Computed values

Task: estimate the r2SCAN+rVV10 result for NaBr (110) (Fm$\bar{3}$m) deposited on GeS (001) (Pnma).
Answer: work of separation 0.216 J/m2, minimum interfacial distance 2.91 Å and interface dipole potential -0.451 eV

Q: What does r2SCAN+rVV10 give for Ir (111) (Fm$\bar{3}$m) deposited on ZrMo$_2$ (111) (Fd$\bar{3}$m)?
A: The work of separation is 6.08 J/m2, the minimum interfacial distance is 2.67 Å and the CPD is 0.914 eV.

Q: What does r2SCAN+rVV10 give for Bi$_2$Ru$_2$O$_7$ (100) (Fd$\bar{3}$m) deposited on HfN (100) (Fm$\bar{3}$m)?
A: The work of separation is 3.33 J/m2, the minimum interfacial distance is 1.89 Å and the CPD is 2.27 eV.

Q: What does r2SCAN+rVV10 give for SrO (100) (Fm$\bar{3}$m) deposited on BaO$_2$ (001) (I4/mmm), fit 2?
A: The work of separation is 0.444 J/m2, the minimum interfacial distance is 2.56 Å and the interface dipole potential is -0.0956 eV.

Q: What does r2SCAN+rVV10 give for LaScO$_3$ (001) (Pnma) deposited on PbS (110) (Fm$\bar{3}$m)?
A: The work of separation is 1.08 J/m2, the minimum interfacial distance is 2.29 Å and the interface dipole potential is -0.426 eV.

Task: estimate the r2SCAN+rVV10 result for AlN (11$\bar{2}$0) (P6$_3$mc) deposited on Ge$_2$ON$_2$ (110) (Cmc2$_1$).
Answer: work of separation 3.24 J/m2, minimum interfacial distance 1.85 Å and interface dipole potential -0.149 eV

Task: estimate the r2SCAN+rVV10 result for TmAu (110) (Pm$\bar{3}$m) deposited on MgSb$_2$O$_6$ (001) (P4$_2$/mnm) (remark: this method failed a lab check: work of separation).
Answer: work of separation 4.82 J/m2

Task: estimate the r2SCAN+rVV10 result for LaScO$_3$ (100) (Pnma) deposited on GdScO$_3$ (001) (Pnma).
Answer: work of separation 2.94 J/m2 and minimum interfacial distance 2.06 Å

Task: estimate the r2SCAN+rVV10 result for Al$_2$O$_3$ (01$\bar{1}$2) (R$\bar{3}$c) deposited on CsO (011) (Immm), fit 2.
Answer: work of separation 0.255 J/m2, minimum interfacial distance 3.18 Å and interface dipole potential 0.409 eV

Q: What does r2SCAN+rVV10 give for I41/a CaZnF4(101) on R-3m B6As(01-12)?
A: The work of separation is 2.33 J/m2, the minimum interfacial distance is 1.42 Å and the interface dipole potential is -0.848 eV.

Q: What does r2SCAN+rVV10 give for Fm-3m KBr(100) on Fm-3m BaS(100)?
A: The work of separation is 0.569 J/m2, the minimum interfacial distance is 3.21 Å and the interface dipole potential is 0.101 eV.

Q: What does r2SCAN+rVV10 give for TiN (100) (Fm$\bar{3}$m) deposited on ScAl$_3$ (111) (Pm$\bar{3}$m), fit 3?
A: The work of separation is 1.57 J/m2, the minimum interfacial distance is 2.11 Å and the CPD is -1.53 eV.

Q: What does r2SCAN+rVV10 give for Au (111) (Fm$\bar{3}$m) deposited on ZnWO$_4$ (010) (P2/c) (remark: this method failed a lab check: work of separation)?
A: The work of separation is 0.594 J/m2.

Q: What does r2SCAN+rVV10 give for IrO$_2$ (101) (P4$_2$/mnm) deposited on TiH$_2$ (101) (I4/mmm), fit 2?
A: The work of separation is 3.95 J/m2, the minimum interfacial distance is 1.66 Å and the CPD is 1.22 eV.

Q: What does r2SCAN+rVV10 give for MgSb$_2$O$_6$ (101) (P4$_2$/mnm) deposited on Al$_2$O$_3$ (01$\bar{1}$2) (R$\bar{3}$c)?
A: The work of separation is 1.53 J/m2, the minimum interfacial distance is 1.81 Å and the interface dipole potential is 0.713 eV.

Q: What does r2SCAN+rVV10 give for BaBiO$_3$ (10$\bar{1}$) (C2/m) deposited on Ba$_2$CaWO$_6$ (112) (I4/m)?
A: The work of separation is 2.22 J/m2, the minimum interfacial distance is 1.94 Å and the interface dipole potential is 0.329 eV.

Q: What does r2SCAN+rVV10 give for Pt$_2$B (0001) (P6$_3$/mmc) deposited on Bi$_4$O$_7$ (110) (P$\bar{1}$) (remark: this method failed a lab check: work of separation)?
A: The work of separation is 1.16 J/m2.

Task: estimate the r2SCAN+rVV10 result for Fm-3m NaCl(100) on R-3m KDyS2(10-14).
Answer: work of separation 0.251 J/m2, minimum interfacial distance 3.00 Å and interface dipole potential -0.436 eV

Q: What does r2SCAN+rVV10 give for Os (0001) (P6$_3$/mmc) deposited on TiSi (001) (Pnma)?
A: The work of separation is 4.36 J/m2, the minimum interfacial distance is 2.35 Å and the CPD is 1.42 eV.

Q: What does r2SCAN+rVV10 give for Fm-3m KCl(110) on Pm-3m TlCl(110)?
A: The work of separation is 0.360 J/m2, the minimum interfacial distance is 3.05 Å and the interface dipole potential is -0.514 eV.

Q: What does r2SCAN+rVV10 give for I-42d CuAlSe2(110) on Pnma YF3(010)?
A: The work of separation is 0.454 J/m2, the minimum interfacial distance is 1.72 Å and the interface dipole potential is 0.791 eV.

Task: estimate the r2SCAN+rVV10 result for TiW (100) (Fd$\bar{3}$m) [bcc (100)] deposited on MgTa$_2$O$_6$ (100) (P4$_2$/mnm) (remark: this method failed a lab check: work of separation).
Answer: work of separation 2.09 J/m2

Q: What does r2SCAN+rVV10 give for Nd$_2$O$_3$ (0001) (P$\bar{3}$m1) deposited on YOF (0001) (R$\bar{3}$m)?
A: The work of separation is 1.52 J/m2, the minimum interfacial distance is 2.36 Å and the interface dipole potential is -0.905 eV.

Q: What does r2SCAN+rVV10 give for ZnS (110) (F$\bar{4}$3m) deposited on Sb$_2$Te$_2$Se (0001) (R$\bar{3}$m)?
A: The work of separation is 0.264 J/m2, the minimum interfacial distance is 3.49 Å and the interface dipole potential is 0.243 eV.